Calculated properties

[r2SCAN] amorphous Ga-Zn mixed oxide with a molar Ga-to-Zn ratio of 5:1, Ga atom (bonded to 4 O; 3.14 Å from the defect) at an O vacancy with one H 2.0 Å away (charge -1; as H on metal; the missing O was bonded to 3 Ga; the metals nearest to the vacant site are Ga at 1.2 Å, Ga at 1.5 Å, Ga at 2.9 Å, Ga at 3.3 Å and Ga at 3.5 Å) (remark: such values missed their lab check; a learned potential made the glass; metals trap two of the electrons; includes a lasting rearrangement of the glass; the sign means little, as η is near 1): quadrupole coupling C_Q of ⁷¹Ga = 15.8 MHz, field-gradient asymmetry η = 0.92
[HSE06 on r2SCAN geometries] amorphous Ga2O3, Ga atom (bonded to 4 O; 2.41 Å from the defect) at interstitial H (charge -1; as H on metal; nearest metals Ga at 1.5 Å, Ga at 2.4 Å, Ga at 3.1 Å, Ga at 3.2 Å and Ga at 3.3 Å) (remark: such values missed their lab check; a learned potential made the glass; usually not the lowest form at this charge; the sign means little, as η is near 1): quadrupole coupling C_Q of ⁷¹Ga = -10.9 MHz
[r2SCAN] amorphous Ga-Zn oxide (Ga:Zn = 1:1), Ga atom (bonded to 4 O; 2.39 Å from the defect) at interstitial H (charge +1; as a hydroxyl; nearest metals Ga at 2.4 Å, Ga at 2.5 Å, Ga at 2.6 Å, Zn at 2.9 Å and Zn at 3.1 Å) (remark: such values missed their lab check; a learned potential made the glass; includes a lasting rearrangement of the glass): quadrupole coupling C_Q of ⁷¹Ga = -25.7 MHz, field-gradient asymmetry η = 0.39
[HSE06 on r2SCAN geometries] amorphous In-Ga oxide (In:Ga = 1:5), Ga atom (bonded to 5 O; 3.38 Å from the defect) at interstitial H (charge -1; as H on metal; nearest metals Ga at 1.6 Å, Ga at 2.1 Å, In at 2.9 Å, Ga at 3.0 Å and Ga at 3.0 Å) (remark: such values missed their lab check; a learned potential made the glass; usually not the lowest form at this charge): quadrupole coupling C_Q of ⁷¹Ga = -22.4 MHz
[LAK on r2SCAN geometries] amorphous In-Ga oxide (In:Ga = 1:2), Ga atom (bonded to 4 O at 1.80 to 1.94 Å) (the lower in coupling of 2 such), defect-free, quenched sample 3 (remark: such values missed their lab check; a learned potential made the glass): quadrupole coupling C_Q of ⁷¹Ga = 22.2 MHz
[LAK on r2SCAN geometries] amorphous multicomponent oxide with In, Ga and Zn cations in a mole ratio of 1:4:1, Ga atom (bonded to 4 O; 3.16 Å from the defect) at an O vacancy (charge +2; the missing O was bonded to 1 In, 1 Ga and 1 Zn; nearest metals Zn at 2.2 Å, In at 2.4 Å, Ga at 2.7 Å, Ga at 3.2 Å and Ga at 3.8 Å) (remark: such values missed their lab check; a learned potential made the glass): quadrupole coupling C_Q of ⁷¹Ga = 16.1 MHz
[r2SCAN] amorphous multicomponent oxide with In, Ga and Zn cations in a mole ratio of 3:1:1, Ga atom (bonded to 5 O; 2.43 Å from the defect) at interstitial H (charge -1; as a hydroxyl; nearest metals Ga at 2.4 Å, In at 2.5 Å, In at 2.6 Å, Ga at 2.9 Å and In at 3.1 Å) (remark: such values missed their lab check; a learned potential made the glass; it may ionize in a larger cell; metals trap two of the electrons, and in HSE06 such forms are almost never as stable as charge +1; includes a lasting rearrangement of the glass): quadrupole coupling C_Q of ⁷¹Ga = 13.4 MHz, field-gradient asymmetry η = 0.48
[LAK on r2SCAN geometries] amorphous Ga-Zn oxide (Ga:Zn = 2:1), Ga atom (bonded to 5 O; 3.78 Å from the defect) at an O vacancy with one H 3.5 Å away (charge -1; as H on metal; the missing O was bonded to 2 Ga and 1 Zn; the metals nearest to the vacant site are Ga at 1.3 Å, Ga at 1.8 Å, Zn at 2.1 Å, Ga at 3.2 Å and Ga at 3.5 Å) (remark: such values missed their lab check; a learned potential made the glass; metals trap two of the electrons): quadrupole coupling C_Q of ⁷¹Ga = 16.4 MHz
[LAK on r2SCAN geometries] amorphous Ga-Zn mixed oxide with a molar Ga-to-Zn ratio of 1:2, Ga atom (bonded to 4 O; 3.89 Å from the defect) at an O vacancy holding two H (charge 0; as two H on metals; the missing O was bonded to 1 Ga and 3 Zn; nearest metals Ga at 1.7 Å, Zn at 2.2 Å, Zn at 2.4 Å, Zn at 2.5 Å and Zn at 3.3 Å) (remark: such values missed their lab check; a learned potential made the glass; includes a lasting rearrangement of the glass): quadrupole coupling C_Q of ⁷¹Ga = 14.8 MHz
[r2SCAN] amorphous multicomponent oxide with In, Ga and Zn cations in a mole ratio of 1:2:1, Ga atom (bonded to 4 O; 2.38 Å from the defect) at interstitial H (charge +1; as a hydroxyl; nearest metals Ga at 2.4 Å, Ga at 2.8 Å, Ga at 2.8 Å, Zn at 2.8 Å and Ga at 2.9 Å) (remark: such values missed their lab check; a learned potential made the glass; includes a lasting rearrangement of the glass): quadrupole coupling C_Q of ⁷¹Ga = -18.6 MHz, field-gradient asymmetry η = 0.20
[r2SCAN with semicore states] amorphous In-Ga mixed oxide with a molar In-to-Ga ratio of 1:1, Ga atom (bonded to 4 O at 1.80 to 1.87 Å), defect-free, quenched sample 7 (remark: such values missed their lab check; a learned potential made the glass): quadrupole coupling C_Q of ⁷¹Ga = -20.9 MHz
[r2SCAN] amorphous multicomponent oxide with In, Ga and Zn cations in a mole ratio of 2:3:1, Ga atom (bonded to 4 O; 2.55 Å from the defect) at interstitial H (charge +1; as a hydroxyl; nearest metals Ga at 2.4 Å, In at 2.5 Å, Ga at 2.5 Å, Ga at 2.8 Å and Ga at 3.0 Å) (remark: such values missed their lab check; a learned potential made the glass; includes a lasting rearrangement of the glass): quadrupole coupling C_Q of ⁷¹Ga = 15.3 MHz, field-gradient asymmetry η = 0.61
[HSE06 on r2SCAN geometries] amorphous multicomponent oxide with In, Ga and Zn cations in a mole ratio of 3:2:1, Ga atom (bonded to 4 O; 3.46 Å from the defect) at interstitial H (charge -1; as H on metal; nearest metals In at 1.8 Å, Zn at 2.1 Å, Ga at 2.7 Å, Zn at 3.1 Å and Ga at 3.5 Å) (remark: such values missed their lab check; a learned potential made the glass; usually not the lowest form at this charge): quadrupole coupling C_Q of ⁷¹Ga = 11.5 MHz